{"formula": "CoPdB2", "sg": "Pmc21, No. 26", "xc": "DFT-LDA", "volume per atom [Å³ per atom]": 9}
{"formula": "Al7P2As3Bi2", "sg": "R3m, No. 160", "case": "+0.8% biaxial strain in the (0001) plane", "xc": "r²SCAN", "volume per atom [Å³ per atom]": 25}